Simulation summary

compound & space group & case & theory & remark & result & measured \\
\hline
Ga5N4Sb & R3m, No. 160 & - & SOGGA11 & - & DOS near EF (about ±0.2 eV) 0.108 states/eV per atom & - \\
Mg5Pd4Pt & P4/mmm & +1.12% shear strain between [100] and [001] & HSE06 hybrid DFT & doubtful & DOS near EF (about ±0.2 eV) 0.230 states/eV per atom & - \\
Ga2La3Li2 & C2/m, No. 12 & using the La3Cu2Ga2 cell parameters & r2SCAN meta-GGA & - & DOS near EF (about ±0.2 eV) 0.823 states/eV per atom & - \\
Ge2IrY & Cmcm, No. 63 & using the YCoGe2 cell parameters & r2SCAN meta-GGA & - & DOS near EF (about ±0.2 eV) 0.394 states/eV per atom & - \\
AlMoN4Ru2 & P3m1, No. 156 & - & GGA-PBEsol & - & DOS near EF (about ±0.2 eV) 0.405 states/eV per atom & - \\
GaGeMn & P4/nmm, No. 129 & - & GGA-PBEsol & - & DOS near EF (about ±0.2 eV) 0.638 states/eV per atom; spin polarization near the Fermi level -54.42 %; largest atomic spin magnetic moment 1.762 μB; magneto-crystalline anisotropy energy per atom (positive values indicate an easy axis) 0.085 meV atom⁻¹; E_MCA/V (easy axis positive) 0.948 MJ/m³; element-resolved orbital moment for the most magnetic element 0.021 μB & ordered moment 1.66 μB (Cu2Sb type, for Mn, M(I) site) \\
O4Sr & P2/m, No. 10 & using the CaO4 cell parameters & r2SCAN+D3(BJ) & - & DOS near EF (about ±0.2 eV) 0.914 states/eV per atom & - \\
AuZn5 & Amm2, No. 38 & - & HSE06 hybrid DFT & - & DOS near EF (about ±0.2 eV) 0.161 states/eV per atom & - \\
rock-salt AgF & Fm-3m, No. 225 & - & DFT-LDA & - & DOS near EF (about ±0.2 eV) 0.616 states/eV per atom; average vF 2.008 10⁵ m/s & - \\
CCo3Ga & Pm-3m, No. 221 & - & AM05 & doubtful: the average over energy may be far from the value at the Fermi level itself, and can even change the other way & DOS near EF (about ±0.2 eV) 0.547 states/eV per atom & - \\
CoIrNb & P63/mmc, No. 194 & - & AM05 & - & DOS near EF (about ±0.2 eV) 0.771 states/eV per atom & - \\
HfPSc & P4/nmm, No. 129 & - & WC & - & DOS near EF (about ±0.2 eV) 0.824 states/eV per atom & - \\
KTe6U2 & Immm, No. 71 & - & GGA-PBEsol & - & DOS near EF (about ±0.2 eV) 1.680 states/eV per atom; spin polarization near the Fermi level 92.34 %; largest atomic spin magnetic moment 1.916 μB & - \\
TaNbC2 & P-6m2 & - & WC & - & DOS near EF (about ±0.2 eV) 0.404 states/eV per atom & - \\
Au2InSn4 & R-3m, No. 166 & - & GGA-PBEsol & doubtful & DOS near EF (about ±0.2 eV) 0.416 states/eV per atom & - \\
CrCuGa2Ir2Ti2 & P-4m2, No. 115 & - & r2SCAN meta-GGA & - & DOS near EF (about ±0.2 eV) 0.425 states/eV per atom; spin polarization near the Fermi level -26.11 %; largest atomic spin magnetic moment 2.239 μB & - \\
La6Co2Pt & P-31m & on the lattice of La6Co2Ni & GGA-PBEsol & - & DOS near EF (about ±0.2 eV) 1.076 states/eV per atom; arithmetic mean of the Voigt and Reuss shear moduli 10.47 GPa; Hill-averaged Young's modulus 27.91 GPa; elastic modulus C11 49.36 GPa; elastic modulus C12 20.52 GPa; elastic modulus C13 17.20 GPa & - \\
CrSn2 & P6222 & +1.5% biaxial strain in the (0001) plane & HSE06 hybrid DFT & - & DOS near EF (about ±0.2 eV) 0.448 states/eV per atom; spin polarization near the Fermi level -9.75 %; largest atomic spin magnetic moment 3.764 μB & - \\
Au2GaMn & Fm-3m, No. 225 & - & AM05 & - & DOS near EF (about ±0.2 eV) 0.425 states/eV per atom; average vF 7.678 10⁵ m/s; spin polarization near the Fermi level -21.88 %; largest atomic spin magnetic moment 3.863 μB & - \\
Co4PSi3Y2 & P4mm, No. 99 & +2% axial strain in the [110] direction & mBEEF & - & DOS near EF (about ±0.2 eV) 0.463 states/eV per atom; spin polarization near the Fermi level 34.14 %; largest atomic spin magnetic moment 0.683 μB & - \\
AlGaTe2 & P4/nmm, No. 129 & - & v2-sregTM & doubtful: the k-mesh, or the interpolation on it, may be too coarse & DOS near EF (about ±0.2 eV) 0.433 states/eV per atom & - \\
Ag2AlBaMg & I-4m2, No. 119 & +1% axial strain in the [110] direction & HSE12 & - & DOS near EF (about ±0.2 eV) 0.383 states/eV per atom & - \\
La2Sb & I4/mmm & +3.6% biaxial strain in the (001) plane & SCAN & - & DOS near EF (about ±0.2 eV) 1.322 states/eV per atom & - \\
Co2NbTa3W2 & Pmm2, No. 25 & - & GGA-PBEsol & - & DOS near EF (about ±0.2 eV) 0.918 states/eV per atom & - \\